Calculated properties

r²SCAN run on Pd3TlInS2 in R-3m, #166 finished: formation enthalpy = -0.48 eV/atom
r²SCAN run on Sr3Au2O4Cl2 in I4/mmm, #139 finished: energy width ΔE of the transparent range above the lowest plasmon resonance = 0.12 eV, width of the photon-energy range with indefinite permittivity = 1.43 eV, chroma √(a*² + b*²) = 8, color coordinate L* = 43, a* (+ red, − green) = -5, b* component in CIE L*a*b* color space = -5
r²SCAN run on V3PtO in Pm-3m, #221 finished: largest site-resolved magnetic moment = 1.39 μ_B, magnetization = 0.00 T, Fermi-level spin polarization magnitude = 0.0 %, energy of the lowest non-ferromagnetic order relative to the ferromagnetic state = -130 meV per magnetic atom
G0W0@r²SCAN (with r²SCAN's spin-orbit coupling added) run on Pb(IO3)F in Pca21 finished: calculated minimum direct band gap (G0W0+SOC) = 4.98 eV, calculated difference between the direct and fundamental band gaps (G0W0+SOC) = 0.03 eV
r²SCAN run on LiCaLaSe3 in Imm2, #44 finished: ion-clamped dielectric constant = 5.70
r²SCAN run on TlRa2NbO6 in Fm-3m, #225 finished: clamped-ion permittivity ε∞ computed with the r2SCAN functional = 5.19
a learned potential, at 300 K with vibrations, on a structure that the potential relaxed and DFT didn't run on DyRhBi in Pnma, #62 finished: mean atomic volume at T = 300 K from a machine-learned force field with lattice vibrations = 22.02 A^3/atom
HSE06 run on K2Pd(CN)4 in I41/amd, #141 finished: static dielectric constant ε0 = 5.7
r²SCAN run on SmNi2Sb2 in P4/nmm, #129 (remark: 4f moments left out) finished: magnetization M = 0.00 μ_B/atom
r²SCAN run on Zr3AsSe3 in Pm-3m, #221 finished: magnetization M = 0.00 μ_B/atom
HSE06 run on Li2CeBr2Cl4 in C2/m finished: calculated E_gap = 2.75 eV
r²SCAN run on RbCd2 in Imma finished: mean atomic volume = 33.7 A^3/atom